Simulation summary

With GGA-PBEsol, we obtain for Hg3PI3 (Pm) a transverse elastic wave velocity in the polycrystal of 0.947 km s⁻¹ and a Debye temperature from elastic constants of 96.59 K.
Calculations on TaW4Co4 intermetallic (I4/mmm) (lattice parameters set to TaW4Mo4 values) with GGA-PBEsol yield a transverse elastic wave velocity in the polycrystal of 1.909 km s⁻¹ and a Debye temperature from elastic constants of 254.2 K.
Calculations on SrCoGaO6 (strontium cobalt gallium oxide) (P-31m) with PET-OMat-S (machine-learned potential) yield a transverse elastic wave velocity in the polycrystal of 2.091 km s⁻¹ and a Debye temperature from elastic constants of 296.7 K.
Calculations on Co4Ga3Ge (cobalt gallium germanide) (R-3m) (lattice parameters set to Co4Ga3Sn values) with r2SCAN meta-GGA yield a transverse elastic wave velocity in the polycrystal of 2.620 km s⁻¹ and a Debye temperature from elastic constants of 375.1 K.
Calculations on Ag5Cu2Au (P1) with MACE-MPA-0 (machine-learned potential) yield a transverse elastic wave velocity in the polycrystal of 1.573 km s⁻¹ and a Debye temperature from elastic constants of 206.9 K.
Calculations on Ti2Fe2Rh2SiAl (P-4m2) (lattice parameters set to Ti2Fe2Rh2GaAl values) with GGA-PBEsol yield a transverse elastic wave velocity in the polycrystal of 3.026 km s⁻¹ and a Debye temperature from elastic constants of 432.7 K.
Calculations on BeCuGaSe3 (beryllium copper gallium selenide) (Cm) (Cm ordered phase, 57% dissimilar pairs) with PET-OMat-S+D3(BJ) (machine-learned potential) yield a transverse elastic wave velocity in the polycrystal of 2.490 km s⁻¹ and a Debye temperature from elastic constants of 305.2 K.
With GGA-PBEsol, we obtain for CrAl (Fd-3m) a transverse elastic wave velocity in the polycrystal of 3.455 km s⁻¹ and a Debye temperature from elastic constants of 493.6 K.
Calculations on ZnInGaSnN4 (Amm2) (Cm ordered phase, 50% dissimilar pairs) with PET-OMat-S (machine-learned potential) yield a transverse elastic wave velocity in the polycrystal of 3.271 km s⁻¹ and a Debye temperature from elastic constants of 450.8 K.
Calculations on Pd5Cu3 intermetallic (I4mm) with r2SCAN meta-GGA (remark: doubtful) yield a transverse elastic wave velocity in the polycrystal of 2.245 km s⁻¹ and a Debye temperature from elastic constants of 314.4 K.
Calculations on Ba2PdNiSb2 (barium palladium nickel antimonide) (P-6m2) with GGA-PBEsol yield a transverse elastic wave velocity in the polycrystal of 1.789 km s⁻¹ and a Debye temperature from elastic constants of 196.5 K.
Calculations on Mg2HgZnSeTe3 (Amm2) with PET-OMat-S (machine-learned potential) yield a transverse elastic wave velocity in the polycrystal of 1.713 km s⁻¹ and a Debye temperature from elastic constants of 180.2 K.
With PET-OMat-S (machine-learned potential), we obtain for Cu3AsS3Se (Ama2) a transverse elastic wave velocity in the polycrystal of 2.425 km s⁻¹ and a Debye temperature from elastic constants of 300.9 K.
With GGA-PBEsol, we obtain for scandium arsenate (P21/c) a transverse elastic wave velocity in the polycrystal of 4.799 km s⁻¹ and a Debye temperature from elastic constants of 726.3 K.
Calculations on Mn2V3Pt2Ni3 (P4/mmm) with r2SCAN meta-GGA (remark: doubtful) yield a transverse elastic wave velocity in the polycrystal of 2.808 km s⁻¹ and a Debye temperature from elastic constants of 394.9 K.
With Stillinger-Weber (force field), we obtain for Cd3ZnTe2Se2 (Pm) (P1 order with 58% unlike pairs) a transverse elastic wave velocity in the polycrystal of 2.107 km s⁻¹ and a Debye temperature from elastic constants of 226.9 K.
With GGA-PBEsol, we obtain for Rh3Ni5 intermetallic (I-4m2) a transverse elastic wave velocity in the polycrystal of 3.206 km s⁻¹ and a Debye temperature from elastic constants of 470.0 K.
With GGA-PBEsol, we obtain for ScHOSe (P21/m) a transverse elastic wave velocity in the polycrystal of 2.631 km s⁻¹ and a Debye temperature from elastic constants of 364.9 K.
Calculations on Cu2CdSiTe4 (Aem2) with PET-OMat-S+D3(BJ) (machine-learned potential) yield a transverse elastic wave velocity in the polycrystal of 1.848 km s⁻¹ and a Debye temperature from elastic constants of 204.8 K.
With MACE-MPA-0 (machine-learned potential), we obtain for Rb2Li2ZrS4 (rubidium lithium zirconium sulfide) (C2) a transverse elastic wave velocity in the polycrystal of 1.649 km s⁻¹ and a Debye temperature from elastic constants of 179.8 K.
With GGA-PBEsol, we obtain for Mn5Au3 intermetallic (P4/mmm) (remark: not the ground state) a transverse elastic wave velocity in the polycrystal of 2.123 km s⁻¹ and a Debye temperature from elastic constants of 289.0 K.
Calculations on InAl4P4N (Imm2) with r2SCAN meta-GGA yield a transverse elastic wave velocity in the polycrystal of 4.104 km s⁻¹ and a Debye temperature from elastic constants of 508.7 K.
Calculations on Cu2SiSe3 (Cm) (Cm ordering) with PET-OMat-S (machine-learned potential) yield a transverse elastic wave velocity in the polycrystal of 1.754 km s⁻¹ and a Debye temperature from elastic constants of 211.6 K.
With PET-OMat-S (machine-learned potential), we obtain for Hf3Fe2Ni intermetallic (I4/mmm) (I4/mmm ordered phase, 67% dissimilar pairs) a transverse elastic wave velocity in the polycrystal of 2.159 km s⁻¹ and a Debye temperature from elastic constants of 288.4 K.
With MACE-MPA-0 (machine-learned potential), we obtain for SrCaBi6 (Amm2) a transverse elastic wave velocity in the polycrystal of 1.050 km s⁻¹ and a Debye temperature from elastic constants of 111.2 K.
Calculations on double perovskite Ba2ZnMoO6 with GGA-PBEsol (remark: doubtful) yield a transverse elastic wave velocity in the polycrystal of 3.064 km s⁻¹ and a Debye temperature from elastic constants of 432.4 K.
With r2SCAN meta-GGA, we obtain for Rh4CoAl5 (P4/mmm) a transverse elastic wave velocity in the polycrystal of 3.914 km s⁻¹ and a Debye temperature from elastic constants of 552.6 K.
With GGA-PBEsol, we obtain for Fe6Cu3PdNi2 intermetallic (P4/mmm) a transverse elastic wave velocity in the polycrystal of 3.116 km s⁻¹ and a Debye temperature from elastic constants of 459.6 K.
Calculations on potassium tantalate (Cmmm) with GGA-PBEsol yield a transverse elastic wave velocity in the polycrystal of 3.067 km s⁻¹ and a Debye temperature from elastic constants of 430.8 K. Experimentally, KTaO3 (Pm-3m) has a Debye temperature of 311 K (single crystal).
With HSEsol, we obtain for BaCo3Cu2 intermetallic (P6/mmm) a transverse elastic wave velocity in the polycrystal of 2.131 km s⁻¹ and a Debye temperature from elastic constants of 280.0 K.
Calculations on Zr3NbMg2C2 (zirconium niobium magnesium carbide) (P-3m1) (P3m1 ordered phase, 0% dissimilar pairs) with MACE-MPA-0 (machine-learned potential) yield a transverse elastic wave velocity in the polycrystal of 2.202 km s⁻¹ and a Debye temperature from elastic constants of 280.6 K.
With PET-MAD-S 1.6 (machine-learned potential), we obtain for BeCu2ZrS4 (Ama2) a transverse elastic wave velocity in the polycrystal of 2.856 km s⁻¹ and a Debye temperature from elastic constants of 365.1 K.